r²SCAN gives HgRb₂H₄ (Fddd) a D_calc of 4.06 g/cm³ and a cohesion energy of 1.75 eV/atom.
r²SCAN gives AuFe₂ (I4/mmm) a V/N of 14 Å³ per atom.
r²SCAN+rVV10 gives Ti2CBi2 (P-3m1) a total magnetic moment per atom of 0.0 μB per atom.
r²SCAN+rVV10 predicts that Ag2HgGeTe2Se2 (C2) has a shear modulus of 13 GPa and an E of 33 GPa.
r²SCAN gives ZnBaOS (Cmcm) a D_calc of 5.27 g/cm³ and a ΔE vs. competing phases of -15 meV atom⁻¹.
r²SCAN predicts that the (110) facet of TcHfSi₂ (Pbam) has a WF of 4.2 eV.
r²SCANh gives Sr₃₂Ge₈N₃₁H (P1) a V/N of 18 Å³ per atom.
r²SCAN, with a whole hole gives HfRbON (P4/nmm) (element: O, hole: whole) a first inflection point of the O K-edge with a full core hole of 531.5 eV, an energy of the first absorption maximum at the oxygen K edge in the full-core-hole (FCH) approximation of 532.0 eV, a full-core-hole (FCH) O 1s photoabsorption cross section at the lowest-energy peak of 1.446 Mb and a photon energy of the most intense O 1s NEXAFS resonance with a full core hole of 532.0 eV.